According to HSE06 hybrid DFT, magnesium-site indium (InMg) in MgZnSe2 in P-4m2, no. 115 (ordered phase of the alloy) (remark: a lower state may be missing; a further charge may be stable; this method missed its lab check) has a highest thermodynamically stable charge state of 1 e and a lowest stable charge state of 0.00 e. At the r2SCAN with HSE06 band edges level, titanium-site nickel (NiTi) in rutile TiO2 (remark: a charge may not be stable; a further charge may be stable; this method missed its lab check) shows a highest thermodynamically stable charge state of 2 e. According to HSE06 hybrid DFT, hafnium-site strontium (SrHf) in HfZrO4 in Cmmm, no. 65 (remark: a further charge may be stable) has a highest thermodynamically stable charge state of 1 e and a lowest stable charge state of -2 e. According to r2SCAN+rVV10 with HSE06 band edges, Ba on Bi's site in rhombohedral Bi2Se3 in R-3m (remark: this method missed its lab check) has a highest thermodynamically stable charge state of 0.00 e and a lowest stable charge state of -1 e. At the r2SCAN with HSE06 band edges level, tantalum-site gadolinium (GdTa) in Aurivillius-phase SrBi2Ta2O9 in Cmc21, no. 36 (remark: a further charge may be stable) shows a highest thermodynamically stable charge state of 0.00 e and a lowest stable charge state of -2 e. At the HSE06 hybrid DFT level, silicon-site iridium (IrSi) in Si2CN4 in Aea2, no. 41 shows a highest thermodynamically stable charge state of 1 e. According to DD-RSH-CAM, beryllium-site platinum (PtBe) in wurtzite BeO in P63mc, no. 186 (remark: a further charge may be stable; the carriers may be the host's own; a charge may not be stable) has a highest thermodynamically stable charge state of 3 e. According to DD-RSH-CAM, C on N's site in Al7BN8 in Cm (an ordered alloy, on the 2a site with 1 B + 3 Al neighbours at a mean 1.83 Å) (remark: a further charge may be stable; this method missed its lab check) has a highest thermodynamically stable charge state of 5 e. According to HSE06 hybrid DFT, Cu on Hf's site in HfSiO4 in I41/amd (remark: this method missed its lab check) has a highest thermodynamically stable charge state of 1 e and a lowest stable charge state of -3 e. At the r2SCAN with HSE06 band edges level, silicon-site zinc (ZnSi) in zircon (ZrSiO4) (remark: a further charge may be stable) shows a highest thermodynamically stable charge state of 0.00 e and a lowest stable charge state of -2 e. According to DD-RSH-CAM, W on Ga's site in luzonite Ga3AlAs4 in P-43m (an ordered alloy) has a highest thermodynamically stable charge state of 1 e and a lowest stable charge state of -1 e. At the r2SCAN with HSE06 band edges level, magnesium-site scandium (ScMg) in MgZn7Se8 in F-43m, no. 216 (ordered phase of the alloy) (remark: a further charge may be stable; this method missed its lab check) shows a highest thermodynamically stable charge state of 1 e and a lowest stable charge state of 0.00 e. At the HSE06 hybrid DFT level, boron in an interstitial position (B_i) in CdTe (remark: a lower state may be missing; this method missed its lab check) shows a highest thermodynamically stable charge state of 3 e and a lowest stable charge state of 0.00 e. At the r2SCAN+rVV10 with HSE06 band edges level, Nb on Mg's site in Mg3CdTe4 in P-43m (an ordered alloy) (remark: a further charge may be stable; a charge may not be stable) shows a highest thermodynamically stable charge state of 3 e. At the HSE06 hybrid DFT level, Ag on Mg's site in MgAl2O4 spinel in Fd-3m shows a highest thermodynamically stable charge state of 2 e and a lowest stable charge state of -1 e. According to r2SCAN+rVV10 with HSE06 band edges, lead-site platinum (PtPb) in rock-salt PbSe (remark: a further charge may be stable; a charge may not be stable; a lower state may be missing; this method missed its lab check) has a highest thermodynamically stable charge state of 2 e. At the DD-RSH-CAM level, silver in an interstitial position (Ag_i) in 2H-MoTe2 (remark: a lower state may be missing; this method missed its lab check) shows a highest thermodynamically stable charge state of 1 e and a lowest stable charge state of 0.00 e. At the DD-RSH-CAM level, Gd on Ti's site in cubic SrTiO3 in Pm-3m (remark: this method missed its lab check) shows a highest thermodynamically stable charge state of 1 e and a lowest stable charge state of -1 e. At the HSE06 hybrid DFT level, aluminum-site iron (FeAl) in InAlP2 in P-4m2, no. 115 (remark: this method missed its lab check) shows a highest thermodynamically stable charge state of 0.00 e and a lowest stable charge state of -1 e. At the DD-RSH-CAM level, boron-site rhodium (RhB) in zinc-blende BP in F-43m, no. 216 (remark: a charge may not be stable) shows a highest thermodynamically stable charge state of 2 e. At the HSE06 hybrid DFT level, germanium-site rhenium (ReGe) in Ge4Se3S in P-1, no. 2 (ordered alloy, Wyckoff position 2i with 1 S and 2 Se neighbors at an average distance of 2.53 Å) shows a highest thermodynamically stable charge state of 1 e and a lowest stable charge state of -1 e. At the HSE06 hybrid DFT level, interstitial H in Zn2SnO4 in P4122 (remark: a lower state may be missing) shows a highest thermodynamically stable charge state of 1 e and a lowest stable charge state of 0.00 e. At the HSE06 hybrid DFT level, germanium-site beryllium (BeGe) in rutile GeO2 in P42/mnm, no. 136 (remark: a further charge may be stable) shows a highest thermodynamically stable charge state of 0.00 e and a lowest stable charge state of -2 e. At the DD-RSH-CAM level, lead-site gadolinium (GdPb) in galena (PbS) (remark: a further charge may be stable; this method missed its lab check) shows a highest thermodynamically stable charge state of 1 e and a lowest stable charge state of 0.00 e. At the HSE06 hybrid DFT level, gallium-site tin (SnGa) in GaAl3P4 in P-43m, no. 215 (ordered phase of the alloy) (remark: this method missed its lab check) shows a highest thermodynamically stable charge state of 1 e and a lowest stable charge state of 0.00 e. According to HSE06 hybrid DFT, silver in an interstitial position (Ag_i) in paratellurite (TeO2) (remark: a lower state may be missing; a charge may not be stable; the carriers may be the host's own; this method missed its lab check) has a highest thermodynamically stable charge state of 3 e. At the DD-RSH-CAM level, nitrogen-site carbon (CN) in ScAl7N8 in Cm, no. 8 (at the 4b lattice site of an ordered alloy, surrounded by 3 aluminum and 1 scandium atoms averaging 1.91 Å from the site) (remark: a further charge may be stable; the carriers may be the host's own; a charge may not be stable; this method missed its lab check) shows a highest thermodynamically stable charge state of 5 e. At the HSE06 hybrid DFT level, tantalum-site scandium (ScTa) in anosovite-type Ta3N5 (substitutional on Wyckoff letter c (multiplicity 4), nitrogen coordination number 6, mean neighbour distance 2.08 Å) shows a highest thermodynamically stable charge state of 3 e. According to HSE06 hybrid DFT, an adatom of Ti on free-standing monolayer MoS2 (2H) under 2% biaxial tension has a q_max (stable charge states) of 2 e and a most negative stable charge state of 0.00 e. At the r2SCAN with HSE06 band edges level, titanium in an interstitial position (Ti_i) in C-type Dy2O3 (remark: a lower state may be missing) shows a highest thermodynamically stable charge state of 4 e and a lowest stable charge state of 0.00 e. At the r2SCAN with HSE06 band edges level, zirconium-site lithium (LiZr) in ferroelectric orthorhombic ZrO2 shows a highest thermodynamically stable charge state of 2 e. According to DD-RSH-CAM, aluminum-site zinc (ZnAl) in GaAlSb2 in P-4m2, no. 115 (ordered phase of the alloy) (remark: this method missed its lab check) has a highest thermodynamically stable charge state of 0.00 e and a lowest stable charge state of -1 e.